First-principles data

- Cu2MgGeTe4 (I-42m), Ge_Mg center, optimal growth conditions for forming the defect: r2SCAN+rVV10 with HSE06 band edges (remark: further charges may be stable) formation energy with Fermi level in mid gap 0.71 eV
- Li2B6O9F2 (Cc), F vacancy, site 4a at 0.27 0.36 0.15, in the growth that favours it most: r2SCAN with HSE06 band edges (remark: further charges may be stable) formation energy with Fermi level in mid gap 0.49 eV
- B2O3-II, N_O center, 8b (0.21 0.13 0.35), allowed μi giving the lowest defect E_form: r2SCAN with HSE06 band edges (remark: further charges may be stable) formation energy with Fermi level in mid gap -0.06 eV
- ZnTi(BO3)2 (P21/c), Be_B center, optimal growth conditions for forming the defect: r2SCAN with HSE06 band edges formation energy with Fermi level in mid gap 1.20 eV
- Cu2BeSiSe4 (I-42m), Si_Be center, optimal growth conditions for forming the defect: r2SCAN with HSE06 band edges (remark: further charges may be stable) formation energy with Fermi level in mid gap 2.01 eV
- Ba2PtZrO6 (Fm-3m), F_O center, optimal growth conditions for forming the defect: r2SCAN with HSE06 band edges formation energy with Fermi level in mid gap 1.45 eV
- PbZrO3 (Pbam), interstitial H, in the growth that favours it most: r2SCAN with HSE06 band edges (remark: further charges may be stable) formation energy with Fermi level in mid gap 0.76 eV
- Ag2In2Te3S (C2), N_S center, optimal growth conditions for forming the defect: r2SCAN+rVV10 with HSE06 band edges formation energy with Fermi level in mid gap 2.94 eV
- S2I2O11 (P21/c), N_O center, Wyckoff position 4e at (0.25, 0.22, 0.81), chemical potentials fixed by the host's decomposition products: r2SCAN+rVV10 with HSE06 band edges formation energy with Fermi level in mid gap 4.53 eV
- NaYRuH6 (F-43m), Y vacancy, in the growth that favours it most: r2SCAN with HSE06 band edges (remark: further charges may be stable) formation energy with Fermi level in mid gap 6.70 eV
- orthorhombic CsAgCl2, H_i center, optimal growth conditions for forming the defect: r2SCAN+rVV10 with HSE06 band edges (remark: further charges may be stable) formation energy with Fermi level in mid gap 2.11 eV
- Sr2ScGaS5 (Cmc21), Si_Ga center, optimal growth conditions for forming the defect: r2SCAN with HSE06 band edges formation energy with Fermi level in mid gap 0.09 eV